| compound | space group | case | method | remark | result |
|---|---|---|---|---|---|
| amorphous In-Ga-Zn-O (In:Ga:Zn = 2:1:1) | - | In atom (neighbours O at 2.11, 2.17, 2.17, 2.18 and 2.21 Å; nearest metal Ga at 3.11 Å; 2.64 Å from the defect) at an O vacancy with one H 3.4 Å away (charge 0; as H on metal; the missing O was bonded to 3 In and 1 Zn; the metals nearest to the vacant site are Ga at 1.7 Å, In at 1.8 Å, In at 2.3 Å, Zn at 2.9 Å and In at 3.6 Å) | DFT-r2SCAN | a learned potential made the glass; this form is never the stable one in HSE06 | net s spin on the atom (in its PAW sphere) 0.004 electrons; net p spin on the atom (in its PAW sphere) 0.003 electrons; net d spin on the atom (in its PAW sphere) 0.001 electrons |
| monoclinic hafnia | - | Ti–Y complex (Ti_{Hf}–Y_{Hf}), charge 0, spin 1/2, about C1 symmetry, nucleus: Ti with 6 O at 1.84 to 2.15 Å, part of the defect, 2.79 Å from the atom with the most spin | PBEsol on HSE06 geometries | a lower, rearranged state exists | net spin on the atom (in its Voronoi cell) -0.016 electrons |
| diamond cubic Si | Fd-3m | Au on Si's site next to interstitial vanadium (V, which isn't a vacancy), charge +1, spin 1/2, about C2v symmetry, nucleus: Si with 4 Si at 2.36 to 2.37 Å, 4.73 Å from the atom with the most spin, mean of 2 alike | DFT-HSE06 | the ground state is unsure; may be spin-contaminated; the isotropic part lacks core polarization | isotropic ²⁹Si hyperfine coupling a 21.5 MHz; axial ²⁹Si hyperfine coupling b (A∥ = a + 2b) 4.26 MHz |
| ZrCl4 adsorbed on bare WC(0001), ending in W | - | coverage 1.14 per nm², reacted: split into ZrCl2 (on W) and 2 × Cl (on W), 2 Zr-Cl bonds opened | rev-vdW-DF2 | the same calculation in r2SCAN+rVV10 missed its lab check; other products may be lower | reactive adsorption energy from the gas (negative if exothermic) -3.22 eV |
| O dangling bond (backed by two Hf) with Cl in place of the O near the interface of amorphous HfO2 on monolayer MoS2 | - | 1.2 Å into the amorphous HfO2 from interface 1 | r²SCAN+rVV10 | one site in one model; not checked against measurements | passivation reaction energy (negative if exothermic) exchanging atoms with Cl2 molecules and O2 molecules (Fermi level at mid-gap of monolayer MoS2) -0.12 eV |
| exchange reaction NbF5(g) + GeH4(g) → NbHF4(g) + GeH3F(g) | - | - | r²SCAN-D4//ωB97X-D3(BJ) | not checked against measurements | reaction enthalpy at 298 K 119.6 kJ/mol |
| zircon-type hafnium orthosilicate | - | Mn on the Hf site, charge -1, spin 2, about C2v symmetry, nucleus: Si with 4 O at 1.61 to 1.63 Å, 2.85 Å from the atom with the most spin | DD-PBE0 on HSE06 geometries | - | net spin on the atom (in its Voronoi cell) 0.000 electrons |
| near-interfacial V_O in an amorphous ZrO2/Al2O3 bilayer, both layers amorphous | - | 0.9 Å into the amorphous Al2O3 from interface 1 | DFT-HSE06 | one site in one model; a metastable level; includes a wider rearrangement of the stack; this method missed its lab check | transition level above valence band of amorphous ZrO2 (+1/0) 3.66 eV |
| shorted capacitor of wurtzite Al0.67Sc0.33N (0001) on Ti-ended TiN(111) and under W(110) | - | 8 cation planes thick, ordered alloy with zigzag chains of the rarer cation, rock-salt TiN and bcc W strained to fit the film, abrupt single-domain model, polarized toward the top interface | PBEsol on r²SCAN+rVV10 geometries | the same calculation in HSE06 missed its lab check; the bottom electrode is strained by up to 5.6% | electron barrier (interface that the polarization points away from) 0.52 eV; electron barrier (interface that the polarization points toward) 1.24 eV; hole barrier (interface that the polarization points away from) 2.36 eV; hole barrier (interface that the polarization points toward) 1.64 eV |
| gas-phase formation of Mo(CH2CHCH2)3(HCOO) and CH3CHCH2 from Mo(CH2CHCH2)4 and HCOOH by protonolysis | - | - | ωB97M-V//ωB97X-D3(BJ) | this method missed its lab check on transition metals' reaction enthalpies | reaction enthalpy at 298 K -93.5 kJ/mol; Gibbs energy of reaction at 100 °C and 1 bar -104.9 kJ/mol; Gibbs energy of reaction at 200 °C and 1 bar -107.9 kJ/mol; Gibbs energy of reaction at 300 °C and 1 bar -110.9 kJ/mol; Gibbs energy of reaction at 400 °C and 1 bar -113.8 kJ/mol |
| Ru(C2H5)Cl(CO)3(a) → RuCl(CO)3(a) + C2H5(a), RuAl(110), Al/Ru termination | - | - | harmonic transition-state theory on r²SCAN+rVV10//rev-vdW-DF2 | the same calculation in rev-vdW-DF2 missed its lab check on barriers; the slab's lower magnetic state isn't used | log10 of the backward rate constant in s⁻¹ (300 °C, per site at unit coverages) -5.1 |
| gas-phase DEA of Mn(OH)(acac) giving the Mn(OH)⁻ anion and a neutral acac radical | - | acac: acetylacetonato | ωB97M-V//ωB97X-D3(BJ) | not checked against measurements | thermochemical threshold energy at 0 K 3.39 eV |
| amorphous Si2N2O with 1.7 × 10¹⁴ NH2/cm², 3.4 × 10¹⁴ OH/cm² and 3.4 × 10¹⁴ NH/cm² | - | etch step (*N)(*O)2Si(NH2) + HF(g) + NH3(g) → (*O)2SiF(NH2) + *NH + NH3(g) (HF breaking the Si-N back bond, with NH3 as the proton's relay), at the Si that starts bonded to O at 1.63, O at 1.64, N at 1.71 and N at 1.72 Å, whose 1.72 Å bond breaks, 1.18 nm² cell | RPBE//r²SCAN+rVV10 | not checked against measurements; a proton is already shared or passed in the adsorbed state; one patch of a glass that a learned potential made; one site of one small amorphous model; other bonds change too; the surface is metastable, as it has a lower form | co-adsorption energy of both molecules before reaction (negative if bound) -0.78 eV |
| α-cristobalite SiO2(101) surface with a single-silanol density of 4.9 nm⁻² | - | reaction O-Sc(C5H5)2* + O3 → O-Sc(C5H5)(C5H5O3)* (oxidant's insertion; following O-H* + ScCp3 → O-Sc(C5H5)2* + CpH; the grafted Sc is bonded to one O and one OH of the surface), 1.63 nm² cell | transition-state theory on HSE06-D3(BJ)//r²SCAN+rVV10 | not checked against measurements; its electronic state is in doubt; one determinant describes ozone poorly | log10 of the rate constant of crossing the barrier in s⁻¹ (from the adsorbed state, 100 °C) 9.1; log10 of the rate constant of crossing the barrier in s⁻¹ (from the adsorbed state, 200 °C) 9.7; log10 of the rate constant of crossing the barrier in s⁻¹ (from the adsorbed state, 300 °C) 10.1; log10 of the rate constant of crossing the barrier in s⁻¹ (from the adsorbed state, 400 °C) 10.3 |
| Ta2C | P-3m1 | Nb migration by the interstitial mechanism | DFT-r2SCAN | - | Bader charge of Nb (in the lowest state) -0.64 e; magnetic moment of Nb (in the lowest state) 0 μB; relaxation volume (in the lowest state) 24.3 Å³; shortest Nb-C distance (in the lowest state) 2.41 Å; shortest Nb-Ta distance (in the lowest state) 2.44 Å |
| amorphous gallium zinc oxide with an atomic Ga:Zn ratio of 1:2 | - | O atom (neighbours Zn at 1.81 Å (which has 3 O), Ga at 1.86 Å (4 O), Zn at 1.99 Å (4 O); 2.44 Å from the defect) at an O vacancy (charge +2; the missing O was bonded to 1 Ga and 3 Zn; nearest metals Ga at 2.1 Å, Zn at 2.4 Å, Zn at 2.4 Å, Zn at 2.6 Å and Zn at 3.3 Å) | r²SCAN with a full core hole | such values missed their lab check; a learned potential made the glass; includes a lasting rearrangement of the glass | shift of the onset of the O K-edge absorption (relative to the same atom without the defect) -0.85 eV; shift of the centroid of the O K-edge absorption (relative to the same atom without the defect) -0.04 eV |